At the r²SCAN level, Sr4Sb2O (I4mm, #107) shows a lattice constant a of 4.984 Å, a lattice constant c of 17.37 Å, a density of 4.693 g/cm³, a mean distance to the nearest neighbour of 2.868 Å and a mean distance from Sr to its nearest neighbour of 2.714 Å.

According to r²SCAN, a substitutional Zn impurity at the Mg site (Zn_Mg) in Ca2MgS3 (P-3m1, #164) (1 of 4 replaced) has a lattice constant a of 3.906 Å, a lattice constant c of 9.560 Å, a mean distance from the doped site to its 6 nearest neighbours of 2.645 Å and a change in volume per atom of -0.625 %.

At the r²SCAN level, Mg3RuPd2Ge3 (P-62m, #189) shows a lattice constant a of 7.213 Å, a lattice constant c of 3.210 Å, a density of 6.942 g/cm³, a mean distance to the nearest neighbour of 2.639 Å and a mean distance from Ge to its 4 nearest neighbours of 2.596 Å.

According to r²SCAN, SrSiV2O8 (P-3) has a lattice constant a of 5.292 Å and a lattice constant c of 6.595 Å.

At the GGA-PBEsol level, a substitutional Mn impurity at the Mg site (Mn_Mg) in B2 MgTb (25% Mn doping) shows a lattice constant a of 3.674 Å, a mean distance from the doped site to its 8 nearest neighbours of 3.182 Å and a change in volume per atom of -6.976 %.

At the r²SCAN level, CoV (Pm-3m, #221) shows a lattice constant a of 2.889 Å.

According to GGA-PBEsol, TiCoGe (P31m, #157) has a lattice constant a of 6.080 Å and a lattice constant c of 3.726 Å.

According to r²SCAN, Ag substituting for Pt (12-fold site) in TiPt2CuAl2 (P2/m) (1 in 12) has a lattice constant a of 4.688 Å, a lattice constant b of 7.944 Å, a lattice constant c of 5.295 Å, a mean distance from the doped site to its 12 nearest neighbours of 2.858 Å and a change in volume per atom of 0.531 %.